DFT results

TaN in P-6m2, B bound to the Ta vacancy, nearest neighbors of B: 2 N by r2SCAN+rVV10 on rescaled r2SCAN geometries (remark: not checked against measurements) => binding energy of interstitial B to the vacancy (positive if they attract, without zero-point energy) 4.19 eV, binding energy of interstitial B to the vacancy (positive if they attract, with zero-point energy from r2SCAN) 4.19 eV
AlRh in Pm-3m, B bound to the Rh vacancy, boron with 8 Al and 6 Rh in its coordination shell by PBEsol on rescaled r2SCAN geometries (remark: not checked against measurements) => binding energy of interstitial B to the vacancy (positive if they attract, without zero-point energy) 1.48 eV, binding energy of interstitial B to the vacancy (positive if they attract, with zero-point energy from r2SCAN) 1.56 eV
ScAl$_3$ in Pm-3m, B bound to the Al vacancy, boron with 4 Al and 4 Sc in its coordination shell by PBEsol on rescaled r2SCAN geometries (remark: not checked against measurements) => binding energy of interstitial B to the vacancy (positive if they attract, without zero-point energy) 0.87 eV, binding energy of interstitial B to the vacancy (positive if they attract, with zero-point energy from r2SCAN) 0.95 eV
AlNi in Pm-3m, B bound to the Ni vacancy, boron with 8 Al and 6 Ni in its coordination shell by PBEsol on rescaled r2SCAN geometries (remark: not checked against measurements) => binding energy of interstitial B to the vacancy (positive if they attract, without zero-point energy) 1.26 eV, binding energy of interstitial B to the vacancy (positive if they attract, with zero-point energy from r2SCAN) 1.34 eV